Calculated properties

LaH2S2Cl (P21/m) by HSE06 => calculated band gap 3.77 eV
cubic WThK2O6 (Fm-3m, no. 225) by HSE06 => calculated band gap 3.91 eV